DFT results

According to LAK, hexagonal NbCuSe₂ [P6₃mc, No. 186] (remark: doubtful: the gap is so narrow that the bands may be crossed or inverted) has a calculated smallest direct gap of 1.204 eV.

According to SevenNet-l3i5+D3(BJ) (machine-learned potential), SrCaBi2O6 [R3] has a bulk elastic modulus of 86 GPa.

At the r2SCAN level, rhombohedral ScAlN₂ [R3̄m, No. 166] (under an applied pressure of 12 GPa) shows a cell volume per atom of 9.4 Å^3/atom.

At the PBEsol level, rhombohedral In₅Ga₂As₃Bi₄ [R3m, No. 160] (fixed In₅Ga₂As₃Sb₄ cell) shows a calculated band-gap energy of 0.00 eV.

According to PET-MAD-S 1.6 (machine-learned potential), NaCu2 [Fd-3m] (remark: without LO-TO splitting) has a top zone-centre optical mode of 236 cm⁻¹.

At the PBEsol level, Na2TiO3 [Imm2] shows a low-frequency dielectric constant of 13.1.

According to PBEsol, rhombohedral Sr₂Pd₃In [R3̄m, No. 166] has a cell volume per atom of 21.2 Å^3/atom.

At the PET-OMAD-S (machine-learned potential) level, orthorhombic PdPt₃S₄ [Fmmm, No. 69] shows a bulk elastic modulus of 126 GPa.